Relaxed structures from a DFT study of the gas-phase silylation WBr5 + SiH2Cl2 → W(SiHCl2)Br4 + HBr

They can include metastable forms and fragments. Learned potentials proposed many of the starting structures.

A free molecule (4 Br, 2 Cl, 1 H, 1 Si and 1 W atoms, doublet), relaxed in ωB97X-D3(BJ):
9
pbc="F F F"
W 0.417 -0.477 -0.853
Br 0.056 1.792 -1.687
Br 2.676 -0.391 -1.617
Br 1.028 -2.079 0.852
Br -0.854 -1.777 -2.394
Cl -2.044 -0.296 0.334
Si -0.426 0.763 1.136
H -0.741 2.198 1.151
Cl -0.113 0.266 3.08
